When a (10-10) slab of InAl$_2$P$_2$As (space group P6$_3$mc) (6.9 Å thick film) is calculated with PBEsol+D3, the conduction band minimum below the vacuum level is 3.96 eV.

When a neutral Te vacancy (site 2 of 2) in a sheet of In8Te2Se3S3 (32-atom cell) is calculated with HISS (remark: doubtful), the conduction band minimum below the vacuum level is 4.71 eV.

We ran HSE12s on a (11-20) film of KNaGe2As2 (about 8 Å thick, with Li for the outermost Na) (remark: doubtful: the cells may differ in a second way, such as a distortion that only some of them made, so their differences needn't come from the stated change) and found that its conduction band minimum below the vacuum level is 2.14 eV.

When a nanosheet of InSiTe$_3$ (space group C2/m) (1 ML) is calculated with r2SCAN+D3(BJ), the conduction band minimum below the vacuum level is 4.35 eV.

We ran HISS+SOC on a (100) film of KLiS (about 13 Å thick, with Na for the outermost K) and found that its conduction band minimum below the vacuum level is 1.60 eV.

We ran HISS on the (11-20) surface of RbKCd2As2 (space group P-3m1) (11.3 Å film) and found that its conduction band minimum below the vacuum level is 3.07 eV.

We ran DFT-LDA on a sheet of HfSnSe4 (space group P21/m) (2 layers) and found that its conduction band minimum below the vacuum level is 5.48 eV.

We ran r2SCAN+rVV10 on the (100) surface of CdSnWO6 (space group P42nm) (7.3 Å film) and found that its conduction band minimum below the vacuum level is 5.19 eV.